First-principles data

vdW-DF2 gives LaRuSi3 (No. 107) a cell volume per atom of 19.8 Å³ per atom.